Computed values

With PBEsol on HSE06 geometries, we obtain for boron substituting for carbon complexed with a carbon vacancy (BC–VC) in 4H-silicon carbide (space group No. 186) (4H polytype, charge 0, spin 1/2, on the quasi-cubic site of C and the quasi-cubic site of C, about C1 symmetry, nucleus: C with 4 Si at 1.85 to 1.89 Å, 1.85 Å from the atom with the most spin) an isotropic ¹³C hyperfine coupling a of 24.1 MHz, an axial ¹³C hyperfine coupling b (A∥ = a + 2b) of 3.43 MHz and a net spin on the atom (in its Voronoi cell) of 0.038 electrons.
With hybrid DFT (HSE06), we obtain for O on C's site next to a vacancy of C in C (space group Fd-3m) (charge 0, spin 1, about C3v symmetry, nucleus: C with 4 C at 1.53 to 1.55 Å, 2.44 Å from the atom with the most spin, mean of 3 alike) an isotropic ¹³C hyperfine coupling a of 13.4 MHz, an axial ¹³C hyperfine coupling b (A∥ = a + 2b) of 1.80 MHz, a net spin on the atom (in its Voronoi cell) of 0.027 electrons, a net s spin on the atom (in its PAW sphere) of 0.004 electrons and a net p spin on the atom (in its PAW sphere) of 0.017 electrons.